First-principles data

MgZnO2:Nb (space group Pmc2₁) with Nb substituting 6.25% of Zn, [Nb_Zn] = 1.3×10²¹ cm⁻³, ordered alloy host at its undoped r2SCAN lattice constants, with a periodic neutral impurity array by r2SCAN meta-GGA (remark: the same calculation in HSE06 missed its lab check) => spin-orbit correction to the optical effective mass m*_opt in a rigid-band model of the pristine host at equal electron density 0.0 %
heavily carbon-doped AlP (F-43m, 1.5×10²¹ dopant atoms/cm³ on 6.25% of the phosphorus sites), periodically repeated neutral dopants, lattice constants fixed at the undoped r2SCAN values by r2SCAN meta-GGA (remark: the same calculation in HSE06 missed its lab check) => Δm*_opt/m*_opt due to SOC (undoped host, rigid bands, same p) 3 %
Cl_O-doped TiO2 anatase (I41/amd) at 0.781% O-site occupancy (4.6×10^20 cm^-3), periodic array of neutral dopants, at the undoped r2SCAN lattice, site symmetry m by r2SCAN meta-GGA (remark: the same calculation in HSE06 missed its lab check; another form is close in energy, and other methods may prefer it) => spin-orbit correction to the optical effective mass m*_opt in a rigid-band model of the pristine host at equal electron density 0.0 %
InAlP2 (P-4m2) with 3.12% Se substitution for P (6.8×10²⁰ cm⁻³), ordered alloy host at its undoped r2SCAN lattice constants, with a periodic neutral impurity array by r2SCAN meta-GGA (remark: the same calculation in HSE06 missed its lab check) => spin-orbit correction to the optical effective mass m*_opt in a rigid-band model of the pristine host at equal electron density 1 %